Computed values

BaMg4Au (Pmma) by DFT-r2SCAN -> E_form -0.33 eV atom⁻¹